We ran hybrid DFT (HSE06) on ordered Hf1.5Zr0.5Fe2Cu [P1, triclinic] and found that its average DOS within approximately ±0.4 eV of the Fermi level is 0.492 states/eV per atom.
When Mg2Pt3Si [R-3m, rhombohedral] is calculated with vdW-DF3-opt2, the average DOS within approximately ±0.4 eV of the Fermi level is 0.265 states/eV per atom.
When Sr2Zn5Ge3 [Cmm2] is calculated with DFT (r2SCAN), the average DOS within approximately ±0.4 eV of the Fermi level is 0.239 states/eV per atom.
When TaRuCu4 [F-43m, cubic] is calculated with DFT (LDA), the average DOS within approximately ±0.4 eV of the Fermi level is 0.615 states/eV per atom.
We ran hybrid DFT (HSE06) on VB2 (vanadium diboride) [P-3m1, trigonal] and found that its average DOS within approximately ±0.4 eV of the Fermi level is 0.290 states/eV per atom.
When Ni_Rh in Rh (rhodium) (1 in 27) is calculated with DFT (PBEsol), the average DOS within approximately ±0.4 eV of the Fermi level is 1.415 states/eV per atom.
We ran hybrid DFT (HSE06) on neutral Bi_i in CaBi [P4/mmm, tetragonal] (32-atom cell) and found that its average DOS within approximately ±0.4 eV of the Fermi level is 0.255 states/eV per atom.
When ZrTa3C4 [I4/mmm, tetragonal] is calculated with DFT (r2SCAN), the average DOS within approximately ±0.4 eV of the Fermi level is 0.284 states/eV per atom.
We ran r2SCAN-L on neutral Zn_i in Ca3ZnAl3Sn2 [P31m, trigonal] (27-atom cell) and found that its average DOS within approximately ±0.4 eV of the Fermi level is 0.338 states/eV per atom.
When Sn_Si in orthorhombic palladium monosilicide (1 in 16) is calculated with DFT (PBEsol), the average DOS within approximately ±0.4 eV of the Fermi level is 0.275 states/eV per atom.
We ran SG4 on PtSe [R-3m, rhombohedral] and found that its average DOS within approximately ±0.4 eV of the Fermi level is 0.511 states/eV per atom.
When Ir3Pt [I4/mmm] is calculated with HISS, the average DOS within approximately ±0.4 eV of the Fermi level is 0.697 states/eV per atom.